Simulation summary

Compound, Symmetry, Case, Theory, Remark, Result, experiment
Be₂Cd₂Zn₃S₇, Cm, "neutral antisite Zn on the Be sublattice (site 1 of 2), 42-atom supercell, referenced to the pure elements", SCAN+rVV10, doubtful: it includes the strain energy of another functional's geometry, formation energy 0.37 eV, -
YNi4ZnSn2, R-3m, -, r2SCAN+rVV10, -, volume per atom 15.6 Å3/atom, -
Fe₂PtB₂, P4/mbm, -, r²SCAN, -, K0 221 GPa, -
IGZO, R3m, "Bi on the In site, 1/4 substitution", TPSSh, -, calculated maximum bandgap in the neighbourhood of the Fermi energy 1.944 eV; calculated energy gap between occupied and unoccupied states 1.944 eV, undoped InGaZnO4 (R-3m): band gap = 3.5 eV (single crystal)
IrIn₆Se₂S, P1, "Br on the Se site (5-fold site), 1/6 substitution", PBEsol, -, energy of substitution -0.57 eV, -
Mg6AlO8, Fm-3m, "neutral O vacancy (6-fold site), 60-atom cell", r²SCAN, -, density of states within about 0.4 eV of the Fermi energy 0.509 states/eV per atom, -
BaCaFeN2, C2/m, "(010) surface, 9.9 Å film", HSE06, not the ground state, density of states within about 0.2 eV of the Fermi energy 0.089 states/eV per atom; spin polarization P close to the Fermi level 99.93 %; highest spin moment of any atom 2.544 Bohr magnetons, -
Mg₂RhAu, P4/mmm, -, r²SCAN, -, volume per atom 15.9 Å3/atom, -
LaAg2Al2, I4/mmm, -, WC, -, density of states within about 0.2 eV of the Fermi energy 0.637 states/eV per atom, -
Ba₂AgZn₃Sb₄, C222, "Sn on the Sb site (site 1 of 3), 1/12 substitution", PBEsol, -, energy of substitution 0.08 eV, -
phenacite-type germanium nitride, -, "Sc on the Ge site, 1/12 substitution", PBEsol, -, energy of substitution -0.93 eV, -
KFeF3, Pm-3m, "O substituting for F, 8.33% O", r²SCAN, -, density of states within about 0.4 eV of the Fermi energy 0.365 states/eV per atom; spin polarization P close to the Fermi level -99.99 %; net μ_spin per cell 17 Bohr magnetons; highest spin moment of any atom 3.768 Bohr magnetons, -